Simulation summary

According to HSE06, an interstitial Co atom in 3C-silicon carbide (charge -1) has a cobalt–carbon distance for the 4 closest carbon neighbors of 1.99 Å, a Co–C stretching force constant for the 4 nearest C neighbors of 10.6 eV/Å², a cobalt–silicon distance for the 6 closest silicon neighbors of 2.22 Å and a Co–Si stretching force constant for the 6 nearest Si neighbors of 4.5 eV/Å².